Formula, Case, Theory, Remark, Absolute IR intensity A per cell (E-field perpendicular to the surface) [km/mol]
Si(110) surface with all other sites capped by H, "band of the Si-H stretch of SiH bonded to three Si (2 modes per cell) at the reacting site after the step Cl* + H* → HCl(g) (at two bonded surface atoms (Si-Cl and Si-H)), lateral cell size 1.3 nm²", r2SCAN+rVV10, "not checked against measurements; this method's intensities are noisy on Si and Ge, and weak ones by twofold or more; the product may have lower forms", 20